compound; space group; case; method; remark; result
orthorhombic Co2Fe2Ni3Pt; Pmm2; -; r2SCAN+rVV10; -; "DOS within ~0.4 eV of EF 0.595 states/eV per atom; near-EF spin polarization -56.24 %; maximum local spin moment 3.236 Bohr magnetons"
cubic CGeY3; Pm-3m; -; DFT-LDA; -; DOS within ~0.4 eV of EF 0.432 states/eV per atom
D022 TiAl3; I4/mmm; In substituting for Ti, 1 in 16; vdW-DF3-opt1; -; DOS within ~0.4 eV of EF 0.456 states/eV per atom
cubic Au7Zn; Fm-3m; Li_Zn defect, 1-in-4 replacement; HSE; -; DOS within ~0.4 eV of EF 0.256 states/eV per atom
tetragonal CSi11; P-4m2; v_Si⁰ defect (site 5 of 6), 48-atom simulation cell; GFN1-xTB (tight binding); -; DOS within ~0.4 eV of EF 0.274 states/eV per atom
tetragonal AgMnPt2; P4/mmm; Ag_Mn⁰ defect, 32-atom simulation cell; GGA-PBEsol; -; "DOS within ~0.4 eV of EF 0.648 states/eV per atom; near-EF spin polarization 1.62 %; total spin magnetic moment of the cell 4.124 Bohr magnetons; maximum local spin moment 3.496 Bohr magnetons"
tetragonal Ag9AlZn2; P4/mmm; -; r2SCAN+D3(BJ)-ATM+SOC; -; DOS within ~0.4 eV of EF 0.283 states/eV per atom
tetragonal Al12NbZr3; P4mm; Zr_Al⁰ defect (site 1 of 8), 64-atom simulation cell; mTASK; -; DOS within ~0.4 eV of EF 0.270 states/eV per atom
cubic V3W; Fm-3m; -; r2SCAN+SOC; -; DOS within ~0.4 eV of EF 1.327 states/eV per atom
tetragonal AsIn6Sb5; P4mm; Pb_In defect (next to 2 In and 8 Sb), 1-in-12 replacement; HSE; -; DOS within ~0.4 eV of EF 0.269 states/eV per atom
tetragonal Sn2TiV5; P-4m2; Ta_Ti defect, 1-in-4 replacement; HSE; doubtful: the cells may differ in a second way, such as a distortion that only some of them made, so their differences needn't come from the stated change; DOS within ~0.4 eV of EF 0.793 states/eV per atom
monoclinic Al2CuGaHf3Rh2; Cm; -; WC; -; DOS within ~0.4 eV of EF 0.383 states/eV per atom
tetragonal Ir2LaTa2; I4/mmm; Ni_Ir defect, Ni doping level: 25%; HSEsol; -; DOS within ~0.4 eV of EF 0.518 states/eV per atom
Ta4Pt5Zn; P4/mmm; -; LDA+SOC; -; DOS within ~0.4 eV of EF 0.523 states/eV per atom
tetragonal ordered Mg2Hf0.5Zr0.5Pb; P4/mmm; -; HSE; -; "DOS within ~0.4 eV of EF 0.388 states/eV per atom; formation energy referenced to the P4/mmm phases of Mg2HfPb and Mg2ZrPb -0.560 meV atom⁻¹"
orthorhombic Ba5Ge2Sn; Fmmm; -; HSE; -; DOS within ~0.4 eV of EF 0.279 states/eV per atom